Computed values

the transition state of the gas-phase reaction HfCpCl3 + cyclo[CH2SiH2CH2SiH2] → Hf(CH2SiH2CH2SiH2(cyclo[CHCHCHCHCH]))Cl3, singlet path; second reactant: a molecular model of a carbosilane ring of two Si; surface modeled: a low-k organosilicate / ωB97X-D3(BJ) (remark: another of the model's groups binds in the highest saddle, which may lie too low) / Hf-C Mayer bond order (forming bond): 0.51